First-principles data

Compound & Symmetry & Theory & Absorption cross section per unit volume of a small sphere in water from 400 to 700 nm [μm²/μm³] & Absorption cross section per unit volume of a small sphere in water from 700 to 1350 nm [μm²/μm³] \\
\hline
TiRhSr2O6 & Fm-3m & r²SCAN & 3.6 & 1.3 \\
ZnRh2Ti & P4/mmm & r²SCAN & 7.2 & 3.1 \\